Computed values

The neutral O interstitial in BaPt2CuGa4 (R-3m, No. 166) (supercell size: 32 atoms) was studied in PBEsol, where its electronic density of states near the Fermi level (within about 0.4 eV) equals 0.390 states/eV per atom.
ScNi4Zn (F-43m, No. 216) was studied in HSE12, where its electronic density of states near the Fermi level (within about 0.4 eV) equals 0.372 states/eV per atom.
Within PBEsol, Ta4HfV3C6 (P1) is found to have an electronic density of states near the Fermi level (within about 0.4 eV) of 0.452 states/eV per atom and a mixing energy relative to Ta2V2C3 and Ta2Hf2C3 in the C2/m structure of 39.08 meV/atom.
Within mBEEF, RaIrPtSe6 (P312, No. 149) is found to have an electronic density of states near the Fermi level (within about 0.4 eV) of 0.766 states/eV per atom.
A 2D slab of Nb2MoS6 was studied in LDA (VWN), where its electronic density of states near the Fermi level (within about 0.4 eV) equals 0.616 states/eV per atom.
Within HSE06, a neutral Ti vacancy (3-fold site) in Ti4SnN2O (P-6m2) (32-atom cell) is found to have an electronic density of states near the Fermi level (within about 0.4 eV) of 0.378 states/eV per atom.
A neutral vacancy on the Ge sublattice in YNiGe (Pnma, No. 62) (supercell size: 24 atoms) was studied in r²SCAN+rVV10, where its electronic density of states near the Fermi level (within about 0.4 eV) equals 0.542 states/eV per atom.
A neutral vacancy on the Cu sublattice in CuCoNiS4 (Imma, No. 74) (supercell size: 28 atoms) was studied in r²SCAN, where its electronic density of states near the Fermi level (within about 0.4 eV) equals 0.374 states/eV per atom.
Within r²SCAN+D3(BJ), NbV2S6 (Cm, No. 8) is found to have an electronic density of states near the Fermi level (within about 0.4 eV) of 0.274 states/eV per atom, a spin polarisation in the vicinity of the Fermi level of -52.63 %, a Voigt–Reuss–Hill shear modulus of 30.90 GPa, a Young's modulus (Voigt–Reuss–Hill average) of 76.60 GPa, a maximum atom-resolved spin moment of 1.132 Bohr magnetons and a Poisson's ratio (Hill) of 0.239.
A neutral vacancy on the Al sublattice in Mg2Pt4AlSi3 (P-4m2, No. 115) (supercell size: 40 atoms) was studied in SCAN+rVV10, where its electronic density of states near the Fermi level (within about 0.4 eV) equals 0.377 states/eV per atom.
Within r²SCAN+rVV10, a P-for-S substitution (site 4 of 4) in Ta2WVS8 (P-6m2, No. 187) (1 of 24 replaced) is found to have an electronic density of states near the Fermi level (within about 0.4 eV) of 0.372 states/eV per atom and a maximum atom-resolved spin moment of 1.016 Bohr magnetons.
Within HSE06, a neutral vacancy on the N sublattice (site 1 of 4) in Zr4NbCN4 (R3m, No. 160) (supercell size: 30 atoms) is found to have an electronic density of states near the Fermi level (within about 0.4 eV) of 0.292 states/eV per atom.